{"formula": "GaIr2TiLa", "sg": "I-4m2, #119", "xc": "r2SCAN", "ħω_p (intraband, unscreened) [eV]": 3.58, "lowest principal unscreened plasma frequency [eV]": 2.60, "position of the lowest plasmon resonance [eV]": 13.84, "opaque-surface solar absorptance α_sol [%]": 45, "luminous transmittance T_lum for a 10 nm thin film [%]": 19, "hyperbolic bandwidth [eV]": 0.00}
{"formula": "Os3Sn7", "sg": "Im-3m", "xc": "r2SCAN", "ħω_p (intraband, unscreened) [eV]": 2.58, "position of the lowest plasmon resonance [eV]": 16.95, "opaque-surface solar absorptance α_sol [%]": 52, "luminous transmittance T_lum for a 10 nm thin film [%]": 39, "average interband dielectric loss factor ε″ over the 800–2500 nm band": 29}
{"formula": "AuAg5", "sg": "P-62m, #189", "xc": "r2SCAN", "ħω_p (intraband, unscreened) [eV]": 8.22, "lowest principal unscreened plasma frequency [eV]": 8.16, "localized surface plasmon resonance quality factor −ε_1/ε_2 at 633 nm": 5.0, "opaque-surface solar absorptance α_sol [%]": 12, "luminous transmittance T_lum for a 10 nm thin film [%]": 54, "hyperbolic bandwidth [eV]": 0.00}
{"formula": "PdNb6Ta", "sg": "Pm-3, #200", "xc": "r2SCAN", "ħω_p (intraband, unscreened) [eV]": 3.41, "position of the lowest plasmon resonance [eV]": 10.41, "localized surface plasmon resonance quality factor −ε_1/ε_2 at 633 nm": 0.35, "opaque-surface solar absorptance α_sol [%]": 32, "luminous transmittance T_lum for a 10 nm thin film [%]": 15, "average interband dielectric loss factor ε″ over the 800–2500 nm band": 72}
{"formula": "In3BiTe2", "sg": "I4/mmm, #139", "xc": "r²SCAN+rVV10", "ħω_p (intraband, unscreened) [eV]": 5.80, "lowest principal unscreened plasma frequency [eV]": 4.49, "position of the lowest plasmon resonance [eV]": 13.75, "localized surface plasmon resonance quality factor −ε_1/ε_2 at 633 nm": 0.22, "opaque-surface solar absorptance α_sol [%]": 38, "luminous transmittance T_lum for a 10 nm thin film [%]": 21}
{"formula": "AlZn3Ag4La2", "sg": "P-4m2, #115", "xc": "r2SCAN", "ħω_p (intraband, unscreened) [eV]": 4.09, "lowest principal unscreened plasma frequency [eV]": 3.19, "position of the lowest plasmon resonance [eV]": 11.24, "localized surface plasmon resonance quality factor −ε_1/ε_2 at 633 nm": 0.75, "opaque-surface solar absorptance α_sol [%]": 30, "luminous transmittance T_lum for a 10 nm thin film [%]": 33}
{"formula": "RhAg4Zn5", "sg": "P4/mmm", "xc": "r2SCAN", "ħω_p (intraband, unscreened) [eV]": 7.30, "lowest principal unscreened plasma frequency [eV]": 6.82, "position of the lowest plasmon resonance [eV]": 10.67, "localized surface plasmon resonance quality factor −ε_1/ε_2 at 633 nm": 1.8, "opaque-surface solar absorptance α_sol [%]": 22, "luminous transmittance T_lum for a 10 nm thin film [%]": 39}
{"formula": "Ga2Pt3Pd2", "sg": "C2/m, #12", "xc": "r2SCAN", "ħω_p (intraband, unscreened) [eV]": 4.89, "lowest principal unscreened plasma frequency [eV]": 4.46, "localized surface plasmon resonance quality factor −ε_1/ε_2 at 633 nm": 0.30, "opaque-surface solar absorptance α_sol [%]": 37, "luminous transmittance T_lum for a 10 nm thin film [%]": 24, "hyperbolic bandwidth [eV]": 0.00}
{"formula": "Ag6Mg6Ca", "sg": "Immm, #71", "xc": "r2SCAN", "ħω_p (intraband, unscreened) [eV]": 5.84, "lowest principal unscreened plasma frequency [eV]": 5.51, "position of the lowest plasmon resonance [eV]": 9.11, "localized surface plasmon resonance quality factor −ε_1/ε_2 at 633 nm": 3.1, "opaque-surface solar absorptance α_sol [%]": 15, "luminous transmittance T_lum for a 10 nm thin film [%]": 43}
{"formula": "Ir12Sc2Si7", "sg": "P-6, #174", "xc": "r2SCAN", "ħω_p (intraband, unscreened) [eV]": 1.97, "lowest principal unscreened plasma frequency [eV]": 1.37, "position of the lowest plasmon resonance [eV]": 23.19, "opaque-surface solar absorptance α_sol [%]": 46, "luminous transmittance T_lum for a 10 nm thin film [%]": 19, "hyperbolic bandwidth [eV]": 0.00}
{"formula": "Zn2Cu7Sc3", "sg": "R-3m, #166", "xc": "r2SCAN", "ħω_p (intraband, unscreened) [eV]": 4.41, "lowest principal unscreened plasma frequency [eV]": 4.33, "position of the lowest plasmon resonance [eV]": 12.18, "localized surface plasmon resonance quality factor −ε_1/ε_2 at 633 nm": 0.78, "opaque-surface solar absorptance α_sol [%]": 33, "luminous transmittance T_lum for a 10 nm thin film [%]": 38}
{"formula": "Au2Cu8Ni", "sg": "C2/m, #12", "xc": "r2SCAN", "ħω_p (intraband, unscreened) [eV]": 6.96, "lowest principal unscreened plasma frequency [eV]": 6.85, "localized surface plasmon resonance quality factor −ε_1/ε_2 at 633 nm": 0.91, "opaque-surface solar absorptance α_sol [%]": 26, "luminous transmittance T_lum for a 10 nm thin film [%]": 32, "hyperbolic bandwidth [eV]": 0.00}
{"formula": "SnAlCa2", "sg": "P2_1/m, #11", "xc": "r2SCAN", "ħω_p (intraband, unscreened) [eV]": 2.62, "lowest principal unscreened plasma frequency [eV]": 1.60, "position of the lowest plasmon resonance [eV]": 12.10, "opaque-surface solar absorptance α_sol [%]": 55, "luminous transmittance T_lum for a 10 nm thin film [%]": 30, "hyperbolic bandwidth [eV]": 0.18}
{"formula": "Al4GaMg", "sg": "Cmmm, #65", "xc": "r2SCAN", "ħω_p (intraband, unscreened) [eV]": 9.83, "lowest principal unscreened plasma frequency [eV]": 9.26, "position of the lowest plasmon resonance [eV]": 14.80, "localized surface plasmon resonance quality factor −ε_1/ε_2 at 633 nm": 1.3, "opaque-surface solar absorptance α_sol [%]": 12, "luminous transmittance T_lum for a 10 nm thin film [%]": 7}
{"formula": "GaNbIr2", "sg": "I4/mmm, #139", "xc": "r2SCAN", "ħω_p (intraband, unscreened) [eV]": 3.42, "lowest principal unscreened plasma frequency [eV]": 2.41, "position of the lowest plasmon resonance [eV]": 15.27, "opaque-surface solar absorptance α_sol [%]": 45, "luminous transmittance T_lum for a 10 nm thin film [%]": 17, "hyperbolic bandwidth [eV]": 0.00}
{"formula": "Ga4Ir3MgSr2", "sg": "P-4m2, #115", "xc": "r2SCAN", "ħω_p (intraband, unscreened) [eV]": 3.76, "lowest principal unscreened plasma frequency [eV]": 2.73, "position of the lowest plasmon resonance [eV]": 13.53, "localized surface plasmon resonance quality factor −ε_1/ε_2 at 633 nm": 0.34, "opaque-surface solar absorptance α_sol [%]": 36, "luminous transmittance T_lum for a 10 nm thin film [%]": 27}
{"formula": "AlZn2CaSi", "sg": "I-4m2, #119", "xc": "r2SCAN", "ħω_p (intraband, unscreened) [eV]": 5.08, "lowest principal unscreened plasma frequency [eV]": 1.88, "position of the lowest plasmon resonance [eV]": 13.97, "opaque-surface solar absorptance α_sol [%]": 42, "luminous transmittance T_lum for a 10 nm thin film [%]": 14, "hyperbolic bandwidth [eV]": 0.54}
{"formula": "Ga9Zn2La3", "sg": "Immm, #71", "xc": "r2SCAN", "ħω_p (intraband, unscreened) [eV]": 4.00, "lowest principal unscreened plasma frequency [eV]": 3.88, "position of the lowest plasmon resonance [eV]": 13.50, "localized surface plasmon resonance quality factor −ε_1/ε_2 at 633 nm": 0.13, "opaque-surface solar absorptance α_sol [%]": 35, "luminous transmittance T_lum for a 10 nm thin film [%]": 16}
{"formula": "Ga4Ir5Sr2", "sg": "Fmmm, #69", "xc": "r2SCAN", "ħω_p (intraband, unscreened) [eV]": 3.34, "lowest principal unscreened plasma frequency [eV]": 2.10, "position of the lowest plasmon resonance [eV]": 12.75, "localized surface plasmon resonance quality factor −ε_1/ε_2 at 633 nm": 0.47, "opaque-surface solar absorptance α_sol [%]": 41, "luminous transmittance T_lum for a 10 nm thin film [%]": 38}
{"formula": "Ru2SrBaSi2", "sg": "P4mm, #99", "xc": "r²SCAN+rVV10", "ħω_p (intraband, unscreened) [eV]": 2.01, "lowest principal unscreened plasma frequency [eV]": 1.70, "position of the lowest plasmon resonance [eV]": 12.10, "opaque-surface solar absorptance α_sol [%]": 58, "luminous transmittance T_lum for a 10 nm thin film [%]": 46, "hyperbolic bandwidth [eV]": 0.00}
{"formula": "La3PSe2", "sg": "C2/c, #15", "xc": "r²SCAN+rVV10", "ħω_p (intraband, unscreened) [eV]": 4.23, "lowest principal unscreened plasma frequency [eV]": 3.88, "position of the lowest plasmon resonance [eV]": 1.71, "extent of the optically clear region above the plasmon energy [eV]": 0.06, "opaque-surface solar absorptance α_sol [%]": 53, "luminous transmittance T_lum for a 10 nm thin film [%]": 77}
{"formula": "AlAg6Y2", "sg": "P-3m1, #164", "xc": "r2SCAN", "ħω_p (intraband, unscreened) [eV]": 4.40, "lowest principal unscreened plasma frequency [eV]": 4.02, "position of the lowest plasmon resonance [eV]": 9.77, "localized surface plasmon resonance quality factor −ε_1/ε_2 at 633 nm": 1.5, "opaque-surface solar absorptance α_sol [%]": 26, "luminous transmittance T_lum for a 10 nm thin film [%]": 39}
{"formula": "GaZn3Au4", "sg": "I4/mmm, #139", "xc": "r2SCAN", "ħω_p (intraband, unscreened) [eV]": 8.20, "lowest principal unscreened plasma frequency [eV]": 7.30, "position of the lowest plasmon resonance [eV]": 11.63, "localized surface plasmon resonance quality factor −ε_1/ε_2 at 633 nm": 0.97, "opaque-surface solar absorptance α_sol [%]": 20, "luminous transmittance T_lum for a 10 nm thin film [%]": 21}
{"formula": "Ni2Hf3Si3", "sg": "Cmcm, #63", "xc": "r2SCAN", "ħω_p (intraband, unscreened) [eV]": 3.35, "lowest principal unscreened plasma frequency [eV]": 2.74, "position of the lowest plasmon resonance [eV]": 19.64, "opaque-surface solar absorptance α_sol [%]": 49, "luminous transmittance T_lum for a 10 nm thin film [%]": 26, "hyperbolic bandwidth [eV]": 0.00}
{"formula": "WV", "sg": "Imma, #74", "xc": "r2SCAN", "ħω_p (intraband, unscreened) [eV]": 6.60, "lowest principal unscreened plasma frequency [eV]": 5.83, "localized surface plasmon resonance quality factor −ε_1/ε_2 at 633 nm": 0.06, "opaque-surface solar absorptance α_sol [%]": 35, "luminous transmittance T_lum for a 10 nm thin film [%]": 18, "hyperbolic bandwidth [eV]": 0.00}
{"formula": "La6P2NS3", "sg": "C2/m, #12", "xc": "r²SCAN+rVV10", "ħω_p (intraband, unscreened) [eV]": 3.13, "lowest principal unscreened plasma frequency [eV]": 3.02, "position of the lowest plasmon resonance [eV]": 1.66, "extent of the optically clear region above the plasmon energy [eV]": 0.48, "opaque-surface solar absorptance α_sol [%]": 58, "luminous transmittance T_lum for a 10 nm thin film [%]": 79}
{"formula": "GaMg3", "sg": "Pm-3m, #221", "xc": "r2SCAN", "ħω_p (intraband, unscreened) [eV]": 7.82, "position of the lowest plasmon resonance [eV]": 12.22, "localized surface plasmon resonance quality factor −ε_1/ε_2 at 633 nm": 1.5, "opaque-surface solar absorptance α_sol [%]": 19, "luminous transmittance T_lum for a 10 nm thin film [%]": 18, "average interband dielectric loss factor ε″ over the 800–2500 nm band": 37}
{"formula": "ZrHfMg", "sg": "I4mm, #107", "xc": "r2SCAN", "ħω_p (intraband, unscreened) [eV]": 3.19, "lowest principal unscreened plasma frequency [eV]": 2.52, "position of the lowest plasmon resonance [eV]": 13.63, "localized surface plasmon resonance quality factor −ε_1/ε_2 at 633 nm": 0.03, "opaque-surface solar absorptance α_sol [%]": 41, "luminous transmittance T_lum for a 10 nm thin film [%]": 20}
{"formula": "Sn2PdRh2", "sg": "P4/mbm, #127", "xc": "r2SCAN", "ħω_p (intraband, unscreened) [eV]": 4.29, "lowest principal unscreened plasma frequency [eV]": 3.95, "position of the lowest plasmon resonance [eV]": 12.38, "opaque-surface solar absorptance α_sol [%]": 46, "luminous transmittance T_lum for a 10 nm thin film [%]": 35, "hyperbolic bandwidth [eV]": 0.00}
{"formula": "AuTa4SiC2", "sg": "P-6m2, #187", "xc": "r2SCAN", "ħω_p (intraband, unscreened) [eV]": 3.68, "lowest principal unscreened plasma frequency [eV]": 2.87, "position of the lowest plasmon resonance [eV]": 20.13, "localized surface plasmon resonance quality factor −ε_1/ε_2 at 633 nm": 0.02, "opaque-surface solar absorptance α_sol [%]": 43, "luminous transmittance T_lum for a 10 nm thin film [%]": 23}
{"formula": "Sn2PuSb", "sg": "P4/mmm, #123", "xc": "r²SCAN+rVV10", "ħω_p (intraband, unscreened) [eV]": 4.83, "position of the lowest plasmon resonance [eV]": 14.53, "localized surface plasmon resonance quality factor −ε_1/ε_2 at 633 nm": 0.59, "opaque-surface solar absorptance α_sol [%]": 31, "luminous transmittance T_lum for a 10 nm thin film [%]": 17, "average interband dielectric loss factor ε″ over the 800–2500 nm band": 58}
{"formula": "NiHfAs", "sg": "P-6m2, #187", "xc": "r2SCAN", "ħω_p (intraband, unscreened) [eV]": 4.49, "lowest principal unscreened plasma frequency [eV]": 4.23, "position of the lowest plasmon resonance [eV]": 18.09, "interband absorption edge [eV]": 0.60, "opaque-surface solar absorptance α_sol [%]": 52, "luminous transmittance T_lum for a 10 nm thin film [%]": 28}